Simulation summary

r2SCAN+rVV10 run on B4CHf3 [R-3m, no. 166] finished: mean atomic volume = 10.5 A^3/atom
r2SCAN+rVV10 with HSE06 band edges run on nickel(111) [Fm-3m]/gallium nitride (0001)A [P6_3mc] Schottky contact (remark: this method failed a lab check: a barrier's change between two metals on one substrate) finished: n-SBH = 1.53 eV, p-SBH = 1.67 eV [measured: Ni on GaN: Schottky barrier for electrons 0.84 eV ((0001) face, laterally homogeneous, image-force corrected, I/V), Schottky barrier for holes 2.4 eV (chemically cleaned, air-exposed surface, I-V)]
r2SCAN+rVV10 with HSE06 band edges run on P42/mnm MgF2(110) on F-43m ZnTe(110) finished: valence band offset Ev(MgF2) − Ev(ZnTe) = -6.23 eV, conduction band offset Ec(MgF2) − Ec(ZnTe) = 1.37 eV
a dielectric-dependent hybrid with spin–orbit coupling run on Na0.5Ag0.5TaO3/lead titanate heterostructure, pseudomorphic on KTaO3(001) finished: valence band offset Ev(Na0.5Ag0.5TaO3) − Ev(PbTiO3) = -0.747 eV, calculated band gap Eg of Na0.5Ag0.5TaO3 = 3.53 eV, calculated band gap Eg of PbTiO3 = 2.37 eV
r2SCAN with HSE06 band edges run on film of tantalum nitride on beryllium telluride (110) (remark: this method failed a lab check: a barrier's change between two contacts on one III–V crystal; this method failed a lab check: a barrier's change between two nitrides or other such compounds on Si or Ge) finished: n-SBH = 1.99 eV, p-SBH = 0.417 eV
r2SCAN+rVV10 run on platinum(111) [Fm-3m]/boron nitride (0001) [P6_3/mmc] junction (remark: this method failed a lab check: work of separation) finished: work per unit area to separate the interface into two free surfaces = 0.588 J m⁻²
r2SCAN+rVV10 run on P63/mmc WS2(0001) on R-3c Al2O3(0001) finished: work per unit area to separate the interface into two free surfaces = 0.463 J m⁻², shortest interatomic distance across the interface = 2.84 Å, interface dipole = -0.603 eV
r2SCAN+rVV10 run on HfSiS(001) [P4/nmm]/calcium tungstate (101) [I4_1/a] junction finished: shortest interatomic distance across the interface = 2.84 Å, interface dipole = 0.116 eV